Simulation summary

Task: estimate the r2SCAN result for neptunium (Np) in P4/nmm (+3% (001) biaxial strain, out-of-plane dimension fixed) (remark: without LO-TO splitting).
Answer: highest zone-center phonon 128 cm-1

Task: estimate the PBEsol result for Co5Ru4 in I4/mmm.
Answer: calculated band gap 0.00 eV

Q: What does PBEsol+SOC give for Mn4FePtNi4 in P4mm (+1.6% (001) biaxial strain)?
A: The density of states within about 0.2 eV of the Fermi level is 0.833 states/eV per atom, the largest spin moment on one atom is 3.444 μB and the largest orbital moment on one atom, in size is 0.070 μB.

Task: estimate the TM result for Al2SnS in I-42d.
Answer: volume 24.3 Å³/atom

Q: What does MN12-SX give for Ba4Sb2S in I4/mmm?
A: The electron effective mass is 0.38 m_e.

Task: estimate the PET-OMat-S (machine-learned potential) result for Sc8SnGe3N2 in Amm2.
Answer: volume 19.1 Å³/atom

Task: estimate the r2SCAN result for NbW2Mo4 in C2/m (+0.8% axial strain in the [001] direction).
Answer: density of states within about 0.2 eV of the Fermi level 0.457 states/eV per atom and uniaxial stress, positive in tension 2.310 GPa

Task: estimate the HSE12 result for BaCuZnGe2 in I-4m2.
Answer: bulk modulus 64 GPa